formula, symmetry, method, incompressibility [GPa]
ordered Mg₀.₅Zn₀.₅Se, "Pna2₁, #33", PET-OMat-S+D3(BJ) (machine-learned potential), 56
YNi2Zn4, I4/mmm, SevenNet-l3i5 (machine-learned potential), 100
KNaTl2Cl4, P2/m, MACE-MPA-0 (machine-learned potential), 19
Co₂ZnSn, "Fm3̄m, #225", PET-OMat-S (machine-learned potential), 145
Nb2IrZn, P4/mmm, PBEsol, 199
CuTaO₃, "R3̄c, #167", PBEsol, 237
YNi3Ag2, P6/mmm, PBEsol, 139
ordered Mg₀.₄Cd₀.₆S, "I4̄m2, #119", PET-OMAD-S (machine-learned potential), 58
Hf4ZrN4, I4/m, PBEsol, 240
CsMg₂Cd₂P₃, "P4mm, #99", PET-OMat-S (machine-learned potential), 30
W5Cr, P4/mmm, PBEsol, 314
KNa2BiO4, I-42m, PET-OMAD-S (machine-learned potential), 35
Cu3ScAl2O6, C2/m, PBEsol, 168
ordered Rb₁.₂₅K₀.₇₅S, "Pm, #6", PBEsol, 17
Mg2Cd2STe3, Cm, PBEsol, 42
HgZn₃S₃Se, "R3m, #160", BEEF-vdW, 57